When Ta₂W₃Mo₂ (R3̄m, #166) (+2% equibiaxial strain in (0001), other strain components zero) is calculated with GGA-PBEsol, the average DOS within approximately ±0.2 eV of the Fermi level is 0.422 states/eV per atom, the strain energy is 24.06 meV atom⁻¹ and the average of the two in-plane principal stresses (tension taken as positive) is 11.48 GPa. We ran LAK on HfNbF₆ (Fm3̄m, #225) and found that its average DOS within approximately ±0.2 eV of the Fermi level is 1.400 states/eV per atom.